Computed values

Task: estimate the GGA-PBEsol result for a free-standing 2D crystal of HfSnS4.
Answer: electronic density of states near the Fermi level (within about 0.4 eV) 0.081 states/eV per atom

Q: What does r²SCAN give for YNb6Sn6 (P6/mmm)?
A: The electronic density of states near the Fermi level (within about 0.4 eV) is 0.375 states/eV per atom.

Task: estimate the DFT-LDA result for VMoSTe3 (#156).
Answer: electronic density of states near the Fermi level (within about 0.4 eV) 0.452 states/eV per atom, electron spin polarization in an energy window around EF -13.65 % and largest atomic spin magnetic moment 0.748 Bohr magnetons

Task: estimate the r2SCAN+SOC result for B_i⁰ in W2MoN3 (#187) (under +2% of biaxial strain in the (0001) plane, 24-atom cell).
Answer: electronic density of states near the Fermi level (within about 0.4 eV) 0.373 states/eV per atom

Q: What does GFN1-xTB (tight binding) give for B_C in Si3C (#160) (6.25% B) (remark: doubtful: it relaxed to a cell whose proportions differ from the given one's by over 8%)?
A: The electronic density of states near the Fermi level (within about 0.4 eV) is 0.123 states/eV per atom.

Q: What does GGA-PBE give for H_i⁰ in NbC (#216) (32-atom cell)?
A: The electronic density of states near the Fermi level (within about 0.4 eV) is 0.472 states/eV per atom.

Q: What does DFT-LDA give for C substituting for P in MoP (P3m1) (1 in 18)?
A: The electronic density of states near the Fermi level (within about 0.4 eV) is 0.402 states/eV per atom.

Task: estimate the DFT-LDA result for a sheet of TaMoSe3S.
Answer: electronic density of states near the Fermi level (within about 0.4 eV) 0.513 states/eV per atom and mixing enthalpy ΔH_mix with respect to TaMoSe4 and TaMoS4 in the same 2D structure -10.59 meV per atom

Task: estimate the r2SCAN+D4 result for Zn_Ga (3-fold site) in Ga3Al3N3As2P (#157) (1 in 9).
Answer: electronic density of states near the Fermi level (within about 0.4 eV) 0.123 states/eV per atom

Task: estimate the GGA-PBEsol result for P_C in ordered Hf0.5Zr0.5C (#166) (1 in 14).
Answer: electronic density of states near the Fermi level (within about 0.4 eV) 0.155 states/eV per atom

Task: estimate the GGA-PBE result for NiIn3 (C2/m).
Answer: electronic density of states near the Fermi level (within about 0.4 eV) 0.480 states/eV per atom

Q: What does GGA-PBE give for WN (#156) (under +1.2% of biaxial strain in the (0001) plane)?
A: The electronic density of states near the Fermi level (within about 0.4 eV) is 0.535 states/eV per atom.

Q: What does GGA-PBEsol give for F_B (site 2 of 2) in ThCr2B6 (#71) (8.33% F)?
A: The electronic density of states near the Fermi level (within about 0.4 eV) is 0.451 states/eV per atom.

Q: What does revPBE give for Ti2HfCN2 (#71) (under -0.8% of biaxial strain in the (100) plane (on the ordered crystal's own axes))?
A: The electronic density of states near the Fermi level (within about 0.4 eV) is 0.319 states/eV per atom.

Task: estimate the optB86b-vdW result for V_Ge⁰ (next to 4 Ge) in Ge2SiC (#8) (32-atom cell).
Answer: electronic density of states near the Fermi level (within about 0.4 eV) 0.094 states/eV per atom

Task: estimate the AM05 result for CoTe (#194) (remark: doubtful: the average over energy may be far from the value at the Fermi level itself, and can even change the other way).
Answer: electronic density of states near the Fermi level (within about 0.4 eV) 0.854 states/eV per atom

Task: estimate the DFT-LDA result for Cl_O (site 2 of 4) in BaSrRu2O6 (#38) (1 in 18).
Answer: electronic density of states near the Fermi level (within about 0.4 eV) 0.653 states/eV per atom and largest atomic spin magnetic moment 0.001 Bohr magnetons

Task: estimate the GGA-PBEsol result for Co3Cu2AgSn2 (#25).
Answer: electronic density of states near the Fermi level (within about 0.4 eV) 0.932 states/eV per atom, electron spin polarization in an energy window around EF -46.36 %, largest atomic spin magnetic moment 1.241 Bohr magnetons and E_mix (ref. Co3Cu3Sn2 and Co3Ag3Sn2, both Pmm2) 3.618 meV per atom

Q: What does GGA-PBEsol give for Cd_Bi in Mg3Bi (#221) (12.5% Cd)?
A: The electronic density of states near the Fermi level (within about 0.4 eV) is 0.386 states/eV per atom.

Task: estimate the r²SCAN result for Fe_Ru in RuCo3GeSi3 (#146) (1 in 4).
Answer: electronic density of states near the Fermi level (within about 0.4 eV) 0.385 states/eV per atom, electron spin polarization in an energy window around EF -26.49 %, total magnetic moment per cell 8.699 Bohr magnetons and largest atomic spin magnetic moment 1.157 Bohr magnetons

Q: What does DFT-LDA give for HfZr2AlC4 (#47)?
A: The electronic density of states near the Fermi level (within about 0.4 eV) is 0.369 states/eV per atom.

Task: estimate the r2SCAN+D3(BJ) result for WMo2VS8 (#25).
Answer: electronic density of states near the Fermi level (within about 0.4 eV) 0.227 states/eV per atom

Task: estimate the PBE+D3(BJ) result for V_Se⁰ (site 2 of 2) in NbSe2 (#194) (36-atom cell).
Answer: electronic density of states near the Fermi level (within about 0.4 eV) 0.563 states/eV per atom

Q: What does DFT-LDA give for V_Zr⁰ in ZrSnS2Te2 (#156) (24-atom cell) (remark: doubtful: the cell, or its vacuum, may be too small for this result)?
A: The electronic density of states near the Fermi level (within about 0.4 eV) is 0.390 states/eV per atom.